Simulation summary

[rVV10] Br₂CdI₂Pb (C2/m, No. 12), under +1.12% shear between [010] and [001]: energy relative to the unstrained cell = 0.153 meV/atom, shear stress = 0.121 GPa
[PBEsol+D3] B3 OZn, +3% uniaxial strain parallel to [001]: energy relative to the unstrained cell = 1.526 meV/atom, uniaxial stress, positive in tension = 1.503 GPa
[DFT (r2SCAN)] Al₃PSb₂ (Imm2, No. 44), +4.5% (001) biaxial strain: energy relative to the unstrained cell = 30.56 meV/atom, mean in-plane stress, positive in tension = 3.965 GPa
[TM] zinc-blende InP (F-43m), -2.25% biaxial strain in the (110) plane, other dimensions held: energy relative to the unstrained cell = 14.08 meV/atom, mean in-plane stress, positive in tension = -4.042 GPa
[PET-OMat-S (machine-learned potential)] Sr2Ru2NiIrAs4 (C222), -3.6% biaxial strain in the (010) plane: energy relative to the unstrained cell = 22.19 meV/atom, mean in-plane stress, positive in tension = -5.260 GPa
[GFN1-xTB (tight binding)] Ag₃I₄Li (I4̄2m, No. 121), +2% (001) biaxial strain: energy relative to the unstrained cell = 2.280 meV/atom, mean in-plane stress, positive in tension = 0.548 GPa
[r2SCAN+rVV10] Sc2S3 (R-3c), +0.8% biaxial strain in the (11-20) plane: energy relative to the unstrained cell = 1.135 meV/atom, mean in-plane stress, positive in tension = 1.079 GPa
[PET-OMat-S (machine-learned potential)] InGaPSb (P3m1), -2% biaxial strain in the (0001) plane: energy relative to the unstrained cell = 4.917 meV/atom, mean in-plane stress, positive in tension = -1.387 GPa